Simulation summary

Al2In2CaSrTe4Se4 [P2, monoclinic] / HSE06 hybrid DFT / mean interatomic distance between tellurium and its 2 nearest neighbouring atoms 2.711 Å / mean interatomic distance between selenium and its 2 nearest neighbouring atoms 2.517 Å